Calculated properties

A P atom occupying a Se lattice site (PSe) in In5CuS4Se4 in No. 111 (1 in 8) was studied in HSE06, where its computed largest spacing between adjacent energy levels near the Fermi level equals 1.449 eV and its computed E_LUMO − E_HOMO equals 0.000 eV. Experimentally, In5CuS4Se4 (phase not stated) has a band gap of 1.3 eV (film, spray pyrolysis). Cd6SSe4Te in No. 8 was studied in TASK, where its computed largest spacing between adjacent energy levels near the Fermi level equals 1.762 eV and its computed E_LUMO − E_HOMO equals 1.762 eV. GaAl2Te3 in C2/m was studied in r2SCAN+D3(BJ), where its computed largest spacing between adjacent energy levels near the Fermi level equals 1.730 eV and its computed E_LUMO − E_HOMO equals 1.730 eV. Br substituting for O (site 1 of 4) in TaVO5 in Pnma (1 in 20) was studied in B3PW91 (remark: doubtful), where its computed largest spacing between adjacent energy levels near the Fermi level equals 1.748 eV. Within ωB97X, a Se atom occupying a S lattice site (SeS) (site 1 of 4) in PtSnS4 in No. 164 (1 in 24) is found to have a computed largest spacing between adjacent energy levels near the Fermi level of 5.777 eV and a computed E_LUMO − E_HOMO of 5.777 eV. Within r2SCAN, an Al atom occupying a Ge lattice site (AlGe) in SnCa2GeSe4 in No. 10 (1 in 4) is found to have a computed largest spacing between adjacent energy levels near the Fermi level of 0.846 eV and a computed E_LUMO − E_HOMO of 0.000 eV. Within HSE06+D3(BJ), a neutral Pt vacancy (VPt) (site 1 of 3) in SnPt3SeS7 in No. 8 (24-atom cell) is found to have a computed largest spacing between adjacent energy levels near the Fermi level of 1.334 eV and a computed E_LUMO − E_HOMO of 1.334 eV. Within HSE06+D3(BJ), HfSn3S4Se4 in P1 is found to have a computed largest spacing between adjacent energy levels near the Fermi level of 1.046 eV and a computed E_LUMO − E_HOMO of 1.046 eV. wurtzite ZnS in No. 186 was studied in DD-r2SCANH, where its computed largest spacing between adjacent energy levels near the Fermi level equals 4.035 eV and its computed E_LUMO − E_HOMO equals 4.035 eV. When ZnS (P63mc) is measured, the band gap is 3.91 eV (2H, 2 K, gap at Gamma). A neutral S-on-Zn antisite defect (SZn) in Zn4SSe3 in No. 215 (32-atom cell) was studied in HSE06, where its computed largest spacing between adjacent energy levels near the Fermi level equals 2.005 eV and its computed E_LUMO − E_HOMO equals 2.005 eV. Within HSE06, a neutral O vacancy (VO) (next to 1 Mn and 2 Ti) in MnTiO4 in No. 66 (36-atom cell) is found to have a computed largest spacing between adjacent energy levels near the Fermi level of 1.386 eV, a computed E_LUMO − E_HOMO of 1.193 eV, a net spin magnetisation per cell of 18 μB and a highest spin magnetic moment among all atomic sites of 3.320 μB. Within r2SCANh, a neutral In vacancy (Vac_{In}) in VInMg2O6 in No. 146 (40-atom cell) (remark: doubtful) is found to have a computed largest spacing between adjacent energy levels near the Fermi level of 1.635 eV and a computed E_LUMO − E_HOMO of 1.635 eV. Within HSE06, W substituting for Ga in zinc-blende GaAs in F-43m (1 in 16) is found to have a computed largest spacing between adjacent energy levels near the Fermi level of 0.703 eV, a computed E_LUMO − E_HOMO of 0.000 eV, a net spin magnetisation per cell of 1 μB and a highest spin magnetic moment among all atomic sites of 0.785 μB. As measured, undoped GaAs (zincblende, F-43m) has a band gap of 1.4 eV. Cr5TlSe8 in No. 2 was studied in HSE06, where its computed largest spacing between adjacent energy levels near the Fermi level equals 0.913 eV, its computed E_LUMO − E_HOMO equals 0.913 eV and its highest spin magnetic moment among all atomic sites equals 3.160 μB. Within SOGGA, ZnCs2S2 in No. 72 is found to have a computed largest spacing between adjacent energy levels near the Fermi level of 2.509 eV and a computed E_LUMO − E_HOMO of 2.509 eV. Within DD-PBE0, a S atom occupying an O lattice site (SO) (next to 3 Ca and 3 Sr) in Ca2SrO3 in No. 164 (1 in 12) is found to have a computed largest spacing between adjacent energy levels near the Fermi level of 5.337 eV and a computed E_LUMO − E_HOMO of 5.337 eV. Within PBEsol0, InYSe3 in No. 156 is found to have a computed largest spacing between adjacent energy levels near the Fermi level of 2.154 eV and a computed E_LUMO − E_HOMO of 2.154 eV. Within DSH, Zn substituting for B (site 2 of 2) in BS2 in P21/c (1 in 8) is found to have a computed largest spacing between adjacent energy levels near the Fermi level of 2.251 eV, a computed E_LUMO − E_HOMO of 1.460 eV, a net spin magnetisation per cell of 1 μB and a highest spin magnetic moment among all atomic sites of 0.312 μB. A Ca atom occupying a Mg lattice site (CaMg) (6-fold site) in ordered inverse spinel TiMg2O4 (1 in 8) was studied in PBEsol, where its computed largest spacing between adjacent energy levels near the Fermi level equals 3.394 eV and its computed E_LUMO − E_HOMO equals 3.394 eV. Within r2SCAN50, a Cu atom occupying a Ti lattice site (CuTi) in rhombohedral TiBaO3 (1 in 9) (remark: doubtful: the run may have ended in a false, metastable or unconverged electronic or spin state) is found to have a computed largest spacing between adjacent energy levels near the Fermi level of 3.268 eV, a computed E_LUMO − E_HOMO of 0.000 eV and a highest spin magnetic moment among all atomic sites of 1.321 μB. When TiBaO3 (perovskite) is measured, the band gap is 3.2 eV (approximate, undoped). Pb6SSe3Te2 in No. 12 was studied in B3LYP, where its computed largest spacing between adjacent energy levels near the Fermi level equals 1.531 eV and its computed E_LUMO − E_HOMO equals 1.531 eV. alpha-Li2O was studied in TASK, where its computed largest spacing between adjacent energy levels near the Fermi level equals 7.131 eV and its computed E_LUMO − E_HOMO equals 7.131 eV. When it is measured, the band gap is 8.0 eV (single crystal). Within r2SCAN, a neutral S vacancy (VS) in marcasite FeS2 (24-atom cell) is found to have a computed largest spacing between adjacent energy levels near the Fermi level of 0.333 eV and a computed E_LUMO − E_HOMO of 0.333 eV. A neutral Zn vacancy in MnZnTi2O6 in R3 (40-atom cell) was studied in PBEsol (remark: doubtful), where its computed largest spacing between adjacent energy levels near the Fermi level equals 0.759 eV.